DFT results

| Compound | Space group | Case | Theory | Remark | Result |
|---|---|---|---|---|---|
| hexagonal MoN2 | P6_3/mmc | phosphorus dopant on a nitrogen site, chemical potentials set by the host's decomposition products | r2SCAN with HSE06 band edges | - | formation energy with Fermi level in mid gap 2.76 eV |
| wollastonite-2M (CaSiO3) | - | chlorine dopant on an oxygen site, 4e (0.24, 0.63, 0.01), under optimal growth conditions for forming this defect | r2SCAN with HSE06 band edges | - | formation energy with Fermi level in mid gap 1.57 eV |
| orthorhombic SrLaGa3O7 | Cmm2 | gallium-site vacancy, 4e (0, 0.36, 0.54), under optimal growth conditions for forming this defect | r2SCAN with HSE06 band edges | - | formation energy with Fermi level in mid gap 3.78 eV |
| monoclinic Ag2HgGeTe2S2 | C2 | nitrogen dopant on a sulfur site, at the chemical potential limit most favorable to the defect | r2SCAN+rVV10 with HSE06 band edges | - | formation energy with Fermi level in mid gap 2.91 eV |
| monoclinic Ga3AlN4(1 0 -1) slab | Cm | GaAlN2 termination above Ga2N2, from the bulk band edges | r2SCAN | - | electron affinity 3.11 eV |
| orthorhombic La3BiO7(0 1 1) slab | Cmcm | 2 O termination above O and 2 O | r2SCAN | - | surface energy 0.94 J/m² |
| Ca5MgZn2 | I4/mcm | (001) surface, ending in half a plane of Mg over 2 Ca | r2SCAN | - | surface energy 0.55 J/m² |
| hexagonal Cr2GaC(10-10) slab | P6_3/mmc | Ga (out of Cr2Ga) termination above 2 Cr (out of Cr2Ga) and 2 C | r2SCAN | - | work function 4.50 eV |
| monoclinic LaY3S6(3 0 -1) slab | P2_1/m | S termination above 2 S, from the bulk band edges | r2SCAN | - | electron affinity 4.84 eV |
| Ca2RuSbO7 | Fd-3m | random-alloy phase | r2SCAN | - | volume 12.3 Å³ per atom |
| cubic Co7Ga(1 1 0) slab | Fm-3m | a half-occupied layer of Co termination above Co3Ga | r2SCAN | - | moment within spheres of topmost atoms (Co) 2.01 μB |
| rhombohedral MgCdO2 | R3m | lithium dopant on a magnesium site, at the chemical potential limit most favorable to the defect | r2SCAN with HSE06 band edges | further charges may be stable | formation energy with Fermi level in mid gap 1.00 eV |
| orthorhombic ZnSiAsP | I2_12_12_1 | antisite silicon on the zinc sublattice | r2SCAN with HSE06 band edges | - | emission width at 300 K (hole capture at charge +1) 0.31 eV |
| UTeSe | Pnma | (101) surface, ending in Te over U | r2SCAN+rVV10 | - | tensile surface stress averaged over directions 0.7 N/m |
| orthorhombic Ta6Mo5Mn(1 0 1) slab | Immm | a half-occupied layer of MoMn termination above 2 Ta | r2SCAN | - | tensile surface stress averaged over directions 2.7 N/m |
| LaSb3Te6 | P21/m | Sb vacancy, site 2e at 0.61 0.25 0.14 | r2SCAN+rVV10 with HSE06 band edges | further charges may be stable | transition level above valence band (+1/-1) 0.04 eV; transition level below conduction band (+1/-1) 0.79 eV; transition level above valence band (-1/-3) 0.29 eV; transition level below conduction band (-1/-3) 0.54 eV |
| diamond cubic Si | - | substitutional gold impurity neighboring an interstitial chromium atom | r2SCAN | - | binding energy (positive if they attract) (Au_Si(0) + Cr_i(+1) → Au_Si–Cr_i(+1)) 1.08 eV; binding energy (positive if they attract) (Au_Si(-1) + Cr_i(+1) → Au_Si–Cr_i(0)) 1.47 eV; binding energy (positive if they attract) (Au_Si(-1) + Cr_i(0) → Au_Si–Cr_i(-1)) 1.38 eV |
| monoclinic Ba2GaGeN | P2_1/m | neutral germanium-site vacancy, at the Ge-rich extreme | r2SCAN+rVV10 | - | formation energy 1.98 eV |
| tetragonal CsDyS4 | P4/nbm | dysprosium-site vacancy, at the chemical potential limit most favorable to the defect | r2SCAN+rVV10 with HSE06 band edges | further charges may be stable | formation energy with Fermi level in mid gap 1.27 eV |
| ZnPtF6 | R-3 | In on Zn's site | r2SCAN with HSE06 band edges | further charges may be stable | unpaired electrons (charge +1) 0.00; unpaired electrons (charge 0) 1 |
| orthorhombic Mg2GaPN4 | Pmn2_1 | antisite gallium on the nitrogen sublattice, on the 4b lattice site at 0.22, 0.81, 0.09 | HSE06 | further charges may be stable | transition level above valence band (+4/+3) 0.35 eV; transition level below conduction band (+4/+3) 3.70 eV; transition level above valence band (+3/+2) 0.86 eV; transition level below conduction band (+3/+2) 3.19 eV; transition level above valence band (+2/+1) 1.47 eV; transition level below conduction band (+2/+1) 2.58 eV |
| Sr3Al3TaSi2O14 | P321 | neutral Si vacancy, Si-rich | r2SCAN | - | change of net moment 0.0 μB |
| Y0.108Sc0.892N | Fm-3m | random-alloy phase | HSE06 | - | calculated band gap 0.95 eV |
| orthorhombic Ti6Mn5Si(0 1 1) slab | Pmmn | Si termination above 2 Ti | r2SCAN | - | work function 3.81 eV |
| monoclinic Cu2ZrTe3 | C2/m | copper-site vacancy, 4i site at (0.29, 0, 0.58) | HSE06 | - | transition level above valence band (0/-1) 0.02 eV; transition level below conduction band (0/-1) 0.28 eV |
| trigonal Mn2Fe(CN)6(10-10) slab | P-31m | 2 N termination above Mn, from the bulk band edges | r2SCAN | - | ionization energy 6.04 eV |
| Ga3O3(PO4) | R3m | N on O's site, site 3a at 0 0 0.82, in the growth that favours it most | r2SCAN with HSE06 band edges | - | formation energy with Fermi level in mid gap 2.03 eV |
| corundum (Al2O3) | - | carbon dopant on an aluminum site neighboring a silicon dopant on an aluminum site | HSE06 | C_Al–Si_Al(-2) has rearranged away from the named sites; the host may rearrange around C_Al–Si_Al(-2) | net spin moment (charge -2) 0 μB |
| rhombohedral Zr5C4N(10-110) slab | R-3m | Zr5C4N termination above Zr5C4N | r2SCAN | - | surface energy 1.66 J/m² |
| orthorhombic CuP2Se | Pbca | interstitial hydrogen atom | DD-RSH-CAM | - | transition level above valence band (+1/-1) 0.76 eV; transition level below conduction band (+1/-1) 0.75 eV |
| CsNaMoO4·2H2O | P212121 | (101) surface, ending in O over Cs, from the bulk band edges | r2SCAN | - | ionization energy 6.44 eV |
| alpha-quartz SiO2 | P3221 | Mg on Si's site next to N on O's site | HSE06 | Mg_Si–N_O can rearrange into a lower defect | binding energy (positive if they attract) (Mg_Si(-1) + N_O(0) → Mg_Si–N_O(-1)) 1.46 eV; binding energy (positive if they attract) (Mg_Si(-2) + N_O(0) → Mg_Si–N_O(-2)) -0.24 eV |